First-principles data

| Crystal | Space group | Case | Theory | Remark | Result |
|---|---|---|---|---|---|
| GaN | - | B substituting for Ga adjacent to interstitial N, charge 0, spin 1/2, about Cs symmetry, nucleus: Ga with 4 N at 1.91 to 1.95 Å, 3.64 Å from the atom with the most spin, mean of 2 alike | HSE06 | the isotropic part lacks core polarization | isotropic hyperfine parameter a(⁶⁹Ga) 12.4 MHz; dipolar hyperfine coupling T(⁶⁹Ga) (A∥ = A_iso + 2T) 1.08 MHz |
| an isolated pair of neutral Ti and Rh atoms | - | lowest electronic state found, relative to the separate atoms | scalar-relativistic CCSD(T) | not checked against measurements | pair potential V(r) at r = 1.3 Å 17.93 eV; pair potential V(r) at r = 1.5 Å 2.288 eV |
| hcp Ru(0001) / one sheet of graphene / hcp Ru(0001) junction | - | from the bottom layer upward, supercells of 13:16:13 surface cells, maximum applied strain 0.5%, layer-to-layer rotations of 14° then 14° in the close-packed rows, zigzag rows for the sheet | PBEsol + Landauer transport | the same calculation in r2SCAN missed its lab check on sharp joins of pure metals; an idealized interface; a layer is distorted or partly rebuilt | RA product 2.24 fΩ m²; mean electron reflectivity 78.9 %; Landauer conductance per unit cross-sectional area 0.3530 ×10¹⁵ S/m² |
| aqueous cleavage of the Si-O bond of Si(OH)2(O⁻)-OSiH3 (a cluster model of SiO2 in an alkali) by water | - | 3 additional explicit water molecules, pure water, associative mechanism | ωB97M-V/SMD//B3LYP-D4 | this method missed its lab check | ΔG‡ at 25 °C (maximum rise in G from the reactants or any prior minimum) 52.0 kJ/mol; log10 of the reaction rate per bond in 1/s from the Eyring equation for pure water at 25 °C 3.7 |
| a-In–Ga–Zn–O with cation ratio In:Ga:Zn = 2:1:2 | - | O atom (of those within 4 Å) whose 1s level changes most at an O vacancy holding one H (charge +1) | HSE06 on r2SCAN geometries | such values missed their lab check; a learned potential made the glass; some sites include a lasting rearrangement of the glass | mean absolute nuclear quadrupole coupling constant C_Q of oxygen-17 across 12 sites 3.23 MHz; minimum magnitude of the ¹⁷O quadrupolar coupling constant C_Q over 12 sites 1.59 MHz; maximum magnitude of the ¹⁷O quadrupolar coupling constant C_Q over 12 sites 6.26 MHz; 1σ scatter of absolute ¹⁷O C_Q values over 12 sites 1.34 MHz |
| Si dangling bond back-bonded to three Si atoms near the interface of a Si(001)/SiO2/HfO2 stack | - | 0.4 Å into the Si from interface 1, the upper (001) face of Si against SiO2, total charge +1, reaction: Si-H + H in a bond of the channel → bare Si + H2 | HSE06 + transition-state theory with a kT/h prefactor | one path at one site in one model; this method missed its lab check | log10(k_forward [s⁻¹]), ZPE included, at 125 °C 2.8; log10(k_forward [s⁻¹]), ZPE included, at 400 °C 7.2; log10 of the backward rate constant in s⁻¹, including ZPE correction, at 125 °C 7.1; log10 of the backward rate constant in s⁻¹, including ZPE correction, at 400 °C 9.7 |
| decomposition of surface-bound Nb(CH3)3Cl to surface-bound Nb(CH3)2Cl and CH3 on silicon-terminated NbSi2(10-12) | - | - | harmonic transition-state theory on rev-vdW-DF2 | this method missed its lab check on barriers; the surface itself rearranges; the path may rise further; the barrier may be too low, as DFT didn't follow the whole path; only an estimate, as no saddle converged | log₁₀(k_−1/s⁻¹), reverse step, per site with θ = 1 for each reacting adsorbate, T = 300 °C 0.3 |
| Pca2₁ Hf0.5Zr0.5O2 with 6.25% Ga on cation sites and 3.12% F on anion sites | - | zero stress, one Hf15Zr15Ga2O62F2 SQS supercell, coherent switching path through the t-phase | r2SCAN+rVV10 | the tetragonal structure is distorted | cell volume per cation at the saddle point 33.64 Å^3; calculated Eg (at the transition state) 4.69 eV |
| gas-phase reaction Al(CH3)3 + Si(OH)(OSiH3)3 → Al(CH3)2(OH) + Si(CH3)(OSiH3)3 | - | second reactant: a molecular model of a lone silanol; surface modeled: silica | PBE0-D3(BJ)//ωB97X-D3(BJ) | not checked against measurements | Δ‡H at 298 K (singlet PES, referenced to separated reactants) 10.5 kJ/mol |
| wurtzite GaN with a Sc cation site fraction of 25% and every dopant column along c fully occupied | - | unstrained single-domain Ga36Sc12N48 supercell | r2SCAN+rVV10 | - | clamped-ion piezoelectric coefficient e33 -0.87 C m⁻²; internal-strain contribution to the piezoelectric constant e33 2.26 C m⁻²; clamped-ion elastic stiffness C33 384 GPa |
| AlN | P63mc, no. 186 | As solute atom at an N lattice site near the I1 SF on (0001), in the q = 0 charge state | HSE06 on r2SCAN geometries | not checked against measurements | segregation energy at the site closest to the fault plane (negative = bound) -0.262 eV |
| a-In–Ga–Zn–O with cation ratio In:Ga:Zn = 4:2:3 | - | O atom (bonded to 1 In, 1 Ga and 1 Zn; 1.67 Å from the defect) at interstitial H (charge -1; as a hydroxyl; nearest metals Ga at 2.4 Å, Zn at 2.6 Å, Zn at 2.8 Å, In at 2.9 Å and Ga at 3.0 Å) | r2SCAN | such values missed their lab check; a learned potential made the glass; metals trap two of the electrons, and in HSE06 such forms are almost never as stable as charge +1 | ¹⁷O quadrupolar coupling constant C_Q 4.19 MHz; η (EFG) 0.49 |
| gas-phase dissociative electron attachment e⁻ + MnCp(NH2) → Mn(NH2)⁻ + Cp | - | - | ωB97M-V//ωB97X-D3(BJ) | not checked against measurements | thermochemical threshold Eth(0 K) 2.48 eV |
| Au | Fm-3m | free-standing 1.52 nm diameter [110] nanowire, 30 atoms per repeat | r2SCAN | this method missed its lab check on elements' work functions | electron work function 5.13 eV |
| the reaction Ru(tmm)(CO)3(g) + 2 N2H4(g) → Ru(s) + 4 HCN(g) + 3 CO(g) + 5 H2(g) | - | tmm: trimethylenemethane | rev-vdW-DF2 | this method missed its lab check, putting depositions too far uphill | ΔE_rxn (electronic) 7.03 eV; free energy change of the reaction at 200 °C, 1 bar of each gas -0.49 eV; free energy change of the reaction at 300 °C, 1 bar of each gas -1.74 eV; free energy change of the reaction at 400 °C, 1 bar of each gas -3.01 eV |
| the reaction Ni(CH3C(O)CHC(CH2)O)* → Ni* + CH3C(O)CHC(CH2)O* on Si-terminated NiSi2(111) | - | - | RPBE//rev-vdW-DF2 | the saddle has no imaginary mode on a rigid slab; the surface itself rearranges; the barrier may be too low, as DFT didn't follow the whole path; an earlier saddle may be higher | Ea from the adsorbed reactant 0.95 eV |